Calculated properties

HSE06 hybrid DFT predicts that a neutral native fluorine interstitial (F(i)) in PbNaCsF6 in P312 (supercell size: 27 atoms) has a calculated largest energy gap near the Fermi level of 4.068 eV, a calculated occupied-unoccupied gap of 4.068 eV, a total spin magnetic moment of the cell of 1 Bohr magnetons and a maximum local spin moment of 0.507 Bohr magnetons.